First-principles data

formula, space group, functional, magnetization M [μ_B/atom]
KSbSn, "P63mc, no. 186", r2SCAN+rVV10, 0.00